When tetragonal K$_{2}$PdBr$_{4}$ (potassium tetrabromopalladate(II)) (P4/mmm) is calculated with optB86b-vdW, the reaction energy for loss of bromine as a solid is 0.51 eV per Br atom.
When tetragonal RbTl$_{4}$Br$_{5}$ (P4/mmm) is calculated with rev-vdW-DF2, the reaction energy for loss of bromine as a solid is 1.70 eV per Br atom.
When monoclinic NbTeBr$_{3}$ (P2/c) is calculated with r2SCAN+rVV10, the reaction energy for loss of bromine as a solid is 0.83 eV per Br atom and the weight loss as bromine in the first decomposition step is 11.6 %.
We ran optB86b-vdW on monoclinic Y$_{4}$PdBr$_{5}$ (C2/m) (remark: the crystal is unstable) and found that its reaction energy for loss of bromine as a solid is 1.63 eV per Br atom.
When LaSBr (P21/c) is calculated with r2SCAN+D4, the reaction energy for loss of bromine as a solid is 2.44 eV per Br atom and the weight loss as bromine in the first decomposition step is 31.9 %.
We ran rev-vdW-DF2 on Tl3Hf2Br9 (P63/m) (remark: the crystal is unstable) and found that its reaction energy for loss of bromine as a solid is 1.68 eV per Br atom.
When rhombohedral FeAlBr$_{6}$ (R3) is calculated with r2SCAN+rVV10, the reaction energy for loss of bromine as a solid is 0.58 eV per Br atom and the weight loss as bromine in the first decomposition step is 5.7 %.
When Cs2PdBr4 (I4/mmm) is calculated with r2SCAN+rVV10 (remark: the crystal is unstable), the reaction energy for loss of bromine as a solid is 0.65 eV per Br atom.
We ran r2SCAN+rVV10 on triclinic PdS$_{2}$Br$_{6}$ (P$\bar{1}$) (remark: the crystal is unstable) and found that its reaction energy for loss of bromine as a solid is -0.14 eV per Br atom.
We ran rev-vdW-DF2 on tetragonal Tl$_{2}$ZrBr$_{6}$ (P4/mnc) and found that its reaction energy for loss of bromine as a solid is 1.71 eV per Br atom.
When rhombohedral RhTe$_{6}$Br$_{3}$ (R$\bar{3}$c) is calculated with r2SCAN+D4, the reaction energy for loss of bromine as a solid is 0.67 eV per Br atom and the weight loss as bromine in the first decomposition step is 21.6 %.
We ran r2SCAN+rVV10 on triclinic BiTe$_{2}$Br$_{4}$ (P$\bar{1}$) (remark: the crystal is unstable) and found that its reaction energy for loss of bromine as a solid is 0.42 eV per Br atom.
When vacancy-ordered double perovskite cesium zirconium bromide (Fm$\bar{3}$m) is calculated with rev-vdW-DF2, the reaction energy for loss of bromine as a solid is 2.02 eV per Br atom.
When CsMgBr3 (P63/mmc) is calculated with r2SCAN+rVV10, the reaction energy for loss of bromine as a solid is 2.71 eV per Br atom and the weight loss as bromine in the first decomposition step is 40.3 %.